Simulation summary

SG4 predicts that TiVMoPt in F-43m, no. 216 has a volume of 14 Å³/atom.
DFT-PBEsol gives CdSiN2 in I-42d, no. 122 (under biaxial strain of +2.4% in the (001) plane, other dimensions fixed) a lowest optical phonon at the zone centre (negative if imaginary) of 116.0 cm⁻¹, a mean electronic relative permittivity of 6.023, a long-wavelength refractive index (mean over directions) of 2.454 and a birefringence (extraordinary less ordinary index) of -0.075.
DFT-PBEsol predicts that ordered Ba0.5Sr0.5Te in R3m, no. 160 (remark: without LO-TO splitting) has a highest zone-center phonon frequency of 141 cm-1.
hybrid DFT (HSE06) gives ordered AgIn0.5Al0.5Te2 in I-4, no. 82 a calculated smallest direct gap of 1.479 eV and a hole mass (harmonic mean over directions) of 0.294 m_e.
DFT (r2SCAN) gives Sc2SrSnO6 in R3, no. 146 a density of 5.048 g/cm³, a mean distance to the nearest neighbour of 2.092 Å, a lattice constant a of 5.526 Å, a lattice constant c of 14.64 Å and a mean distance from the Sr site to its 6 nearest neighbours of 2.555 Å.
DFT (r2SCAN) gives Al6PAs4Sb in P3m1, no. 156 a mean electron effective mass of 0.40 m_e.
PET-MAD-S 1.6 (machine-learned potential) predicts that Mo2WSi6 in C222 has a formation energy of -0.4 eV/atom.
DFT (r2SCAN) gives PbBi2HfO6 in R3, no. 146 a hole mass (harmonic mean over directions) of 0.947 m_e.
hybrid DFT (HSE06) gives BaCdCuAs2 in I-4m2, no. 119 (remark: without LO-TO splitting) a highest zone-center phonon frequency of 179 cm-1.
DFT (r2SCAN) gives ordered Mg0.25Zn0.75O in P-4m2, no. 115 ((001)-plane biaxial strain: +3%) a volume of 12 Å³/atom.
DFT (LDA) gives MnNi4 in I4/m, no. 87 (remark: doubtful: it includes the strain energy of another functional's geometry) a formation energy of 0.0 eV/atom.
HSEsol predicts that L10 NiPt in P4/mmm, no. 123 has a lowest optical phonon at the zone centre (negative if imaginary) of 174.0 cm⁻¹.